Calculated properties

We ran HSE06 on a random alloy of BaMo0.5W0.5O4 (I41/a) and found that its computed band gap with SOC is 5.66 eV. We ran r²SCAN on Ni1 P1 W1 (P-62m, no. 189) and found that its computed band gap with SOC is 0.00 eV. When a chemically disordered alloy of ZnSiAsP (I-42d, no. 122) is calculated with HSE06, the computed band gap with SOC is 1.75 eV and the computed bandgap bowing coefficient b is 0.39 eV. We ran HSE06 on a random alloy of Sr2Mg0.5Ca0.5WO6 (I4/m) (remark: The cell didn't keep the structure that is given, since the atoms of one kind of site moved 0.32 Å together, so its values are those of a distorted form) and found that its computed band gap with SOC is 4.57 eV. When a chemically disordered alloy of BaZrxTi1−xO3 (x = 0.619) (Pm-3m, no. 221) is calculated with HSE06, the computed band gap with SOC is 4.13 eV, the computed E_g^dir is 4.42 eV and the computed bandgap bowing coefficient b is -0.10 eV. We ran r²SCAN on D022 HfGa3 (I4/mmm, no. 139) and found that its computed band gap with SOC is 0.00 eV. We ran HSE06 on a chemically disordered alloy of AgxCu1−xInSe2 (x = 0.25) (I-42d, no. 122) and found that its computed band gap with SOC is 0.75 eV and its computed bandgap bowing coefficient b is 0.08 eV. We ran HSE06 on a chemically disordered alloy of AgInxAl1−xO2 (x = 0.733) (R-3m, no. 166) and found that its computed band gap with SOC is 1.87 eV, its computed min. direct E_g (sampled k-points) is 2.95 eV and its computed bandgap bowing coefficient b is 0.26 eV. When a random alloy of Mg2Ge0.486Si0.514 (Fm-3m) is calculated with HSE06, the computed band gap with SOC is 0.49 eV and the computed bandgap bowing coefficient b is 0.02 eV. When Cu1 Pt1 Sn2 (P-3m1, no. 164) is calculated with r²SCAN, the computed band gap with SOC is 0.00 eV. When a chemically disordered alloy of (AlxSc1−x)2O3 (x = 0.625) (R-3c, no. 167) is calculated with HSE06, the computed band gap with SOC is 6.32 eV. We ran r2SCAN+rVV10 on Bi1 In1 S2 (C2/c, no. 15) and found that its computed band gap with SOC is 0.00 eV.